Q: What does r²SCAN give for Ag2ClBr (P3m1)?
A: The energy of formation is -0.5 eV per atom.

Task: estimate the PBEsol result for Ta3V3GaGe (R3).
Answer: energy of formation -0.2 eV per atom

Task: estimate the PBE result for CoRuTaTi (P4mm).
Answer: energy of formation -0.4 eV per atom

Task: estimate the PBEsol result for Ta5TiC6 (C2/m).
Answer: energy of formation -0.7 eV per atom